Computed values

Formula & Space group & System & Method & Remark & Calculated bandgap [eV] \\
\hline
Mn$_{2}$CoSn(110) surface & F$\bar{4}$3m & 8.4 Å thick layer & GGA-PBEsol & - & 0.00 \\
Fe$_{6}$Co$_{5}$Ni(10$\bar{1}$0) surface & P$\bar{3}$m1 & 3.4 Å thick layer & GGA-PBEsol & - & 0.00 \\
RuRh3 & P63/mmc & - & HISS & - & 0.00 \\
CaY2HfP4 & P2/m & - & HSE06 & - & 0.00 \\
CsCeS2 & R-3m & (11-20) surface, 4.2 Å film & HSE06 & - & 2.84 \\
ZrNbSe$_{3}$Te & Pm & - & HSE06 & - & 0.00 \\
Nb6VPt & I4/mmm & (100) surface, 4.6 Å film & GGA-PBEsol & - & 0.00 \\
Mg$_{4}$Au$_{2}$In(10$\bar{1}$1) surface & R$\bar{3}$m & 7.9 Å thick layer & HSE06 & - & 0.00 \\
Ni$_{5}$CuAl$_{4}$(110) surface & P4/mmm & 8.1 Å thick layer & HSEsol & - & 0.00 \\
Ti5MnPt6 & Immm & (001) surface, 5.9 Å film & r2SCAN+rVV10 & - & 0.00 \\
ordered Rb$_{2}$Al$_{1.5}$In$_{1.5}$ & Imm2 & - & evGW0@r2SCAN & - & 0.41 \\
PtNiAl$_{2}$(110) surface & Fm$\bar{3}$m & 4.2 Å thick layer & HSE06 & - & 0.00 \\
BaSrSn$_{4}$O$_{6}$ & Amm2 & - & HSEsol & - & 1.14 \\
YCu$_{3}$Ga$_{2}$(10$\bar{1}$0) surface & P6$_{3}$/mmc & 10.6 Å thick layer & LDA & - & 0.00 \\
ScPtAgIn & - & (110)-oriented film, thickness ~12 Å, Au replacing the outermost Ag atoms & HSE06 & - & 0.00 \\
WCr(001) surface & Imma & 12.8 Å thick layer & HSE06 & - & 0.00 \\
Mg$_{2}$ZnSi & - & (010)-oriented film, thickness ≈ 8 Å, indices referred to the ordered cell & HSE06 & - & 0.00 \\
TaRh$_{6}$Pt$_{5}$ & Cmmm & - & GGA-PBEsol & - & 0.00 \\
InAlS$_{3}$ & R3c & - & WC & - & 1.46 \\
Fe$_{2}$PtNi(11$\bar{2}$0) surface & R$\bar{3}$m & 6.5 Å thick layer & HSE06 & - & 0.00 \\
YPd2Zn4 & P42/mnm & (100) surface, 7.3 Å film & GGA-PBEsol & - & 0.00 \\
CrPd$_{8}$(110) surface & I4/mmm & 11.6 Å thick layer & SOGGA & not the ground state & 0.00 \\
YbAuIn$_{2}$(001) surface & Cmcm & 3.8 Å thick layer & HSE06 & - & 0.00 \\
Ti3MoC4 & I4/mmm & (100) surface, 8.6 Å film & HSE06 & - & 0.00 \\